DFT results

When Ru$_{2}$PtGa$_{3}$ (Cmmm) is calculated with r2SCAN, the avg. Im ε$_{inter}$ for λ from 800 to 2500 nm is 20. When Ca$_{3}$Rh$_{2}$As$_{3}$ (Cmcm) is calculated with r2SCAN, the avg. Im ε$_{inter}$ for λ from 800 to 2500 nm is 18. When Mg$_{3}$Ru$_{2}$ZnSn$_{3}$ (P-62m) is calculated with r2SCAN, the avg. Im ε$_{inter}$ for λ from 800 to 2500 nm is 24. We ran r2SCAN on La$_{2}$MgIr$_{5}$B$_{2}$ (P4/mbm) and found that its avg. Im ε$_{inter}$ for λ from 800 to 2500 nm is 28.